Computed values

NiRu (space group Pm-3m), at 1.5 GPa by DFT (PBEsol) => unit-cell parameter a 2.874 Å, ρ_calc 11.17 g/cm3, average nearest-neighbour interatomic distance 2.489 Å, ⟨dNN⟩ (Ru site, 8-fold coordination) 2.489 Å
rhombohedral Ge3C (space group No. 160), 8 GPa by DFT (PBE) => unit-cell parameter a 3.545 Å, lattice constant c 18.07 Å, ρ_calc 5.827 g/cm3, average nearest-neighbour interatomic distance 2.097 Å, smallest first-neighbour distance of carbon 1.977 Å, first-shell C bond distance (max.) 2.122 Å
monoclinic W3Ag (space group No. 10), ε_biax = +1% in the (001) plane by DFT (PBE) => unit-cell parameter a 2.728 Å, lattice constant b 4.596 Å, lattice constant c 5.362 Å, ρ_calc 16.52 g/cm3, average nearest-neighbour interatomic distance 2.717 Å, smallest first-neighbour distance of silver 2.728 Å
AlCoPtNi (space group Pmmm), -2% uniaxial strain along [001] by DFT (PBEsol) => unit-cell parameter a 3.657 Å, lattice constant b 3.682 Å, lattice constant c 3.630 Å, ρ_calc 11.54 g/cm3, average nearest-neighbour interatomic distance 2.576 Å, smallest first-neighbour distance of aluminum 2.576 Å
Cu4ClI3 (space group Cm), at 1 GPa by DFT (PBEsol) => unit-cell parameter a 15.05 Å, lattice constant b 4.084 Å, lattice constant c 6.988 Å, ρ_calc 5.835 g/cm3, average nearest-neighbour interatomic distance 2.428 Å, smallest first-neighbour distance of chlorine 2.311 Å
MoSSe, 2D sheet by r2SCAN meta-GGA => unit-cell parameter a 3.250 Å, average nearest-neighbour interatomic distance 2.451 Å, thickness between the outermost atoms 3.206 Å, smallest first-neighbour distance of sulfur 2.414 Å, first-shell S bond distance (max.) 2.414 Å
tetragonal Ca4ZnO5 (space group No. 139), uniaxial strain ∥ [001]: +0.8% by DFT (PBE) => unit-cell parameter a 3.377 Å, lattice constant c 23.68 Å, ρ_calc 3.759 g/cm3, average nearest-neighbour interatomic distance 2.281 Å, smallest first-neighbour distance of zinc 2.198 Å, first-shell Zn bond distance (max.) 2.388 Å
tetragonal K2TaNbO6 (space group No. 123) by r2SCAN meta-GGA => unit-cell parameter a 3.996 Å, lattice constant c 7.993 Å, ρ_calc 5.829 g/cm3, average nearest-neighbour interatomic distance 2.162 Å
trigonal Sn3GeS2Se6 (space group No. 164) by PBE+D3(BJ) => unit-cell parameter a 3.742 Å, lattice constant c 23.69 Å, ρ_calc 5.587 g/cm3, average nearest-neighbour interatomic distance 2.657 Å
tetragonal CsLiZnF4 (space group No. 123), 6 GPa by r2SCAN meta-GGA => unit-cell parameter a 3.936 Å, lattice constant c 6.482 Å, ρ_calc 4.651 g/cm3, average nearest-neighbour interatomic distance 2.106 Å, smallest first-neighbour distance of fluorine 1.919 Å, first-shell F bond distance (max.) 1.968 Å
TaRuCo2 (space group P4/mmm) by DFT (PBE) => unit-cell parameter a 3.740 Å, lattice constant c 3.717 Å, ρ_calc 12.77 g/cm3, average nearest-neighbour interatomic distance 2.637 Å, smallest first-neighbour distance of cobalt 2.637 Å, first-shell Co bond distance (max.) 2.645 Å
trigonal TiNb2N3 (space group No. 164) by DFT (PBE) => unit-cell parameter a 3.071 Å, lattice constant c 15.27 Å, ρ_calc 7.340 g/cm3, average nearest-neighbour interatomic distance 2.169 Å
monoclinic Hf5N5O2 (space group No. 12) by DFT (PBE) => unit-cell parameter a 10.44 Å, lattice constant b 3.078 Å, lattice constant c 9.149 Å, ρ_calc 11.65 g/cm3, average nearest-neighbour interatomic distance 2.180 Å, angle between the a and c axes of the conventional cell 105.5 deg
trigonal GaAl5N3P3 (space group No. 156) by DFT (PBEsol) => unit-cell parameter a 3.471 Å, lattice constant c 17.15 Å, ρ_calc 3.151 g/cm3, average nearest-neighbour interatomic distance 2.036 Å
orthorhombic VCuO4 (space group No. 74) by r2SCAN meta-GGA => unit-cell parameter a 5.613 Å, lattice constant b 6.131 Å, lattice constant c 7.534 Å, ρ_calc 4.572 g/cm3, average nearest-neighbour interatomic distance 1.758 Å, smallest first-neighbour distance of vanadium 1.674 Å
orthorhombic CoAu2O4 (space group No. 62) by PBE+U => unit-cell parameter a 7.061 Å, lattice constant b 7.271 Å, lattice constant c 7.506 Å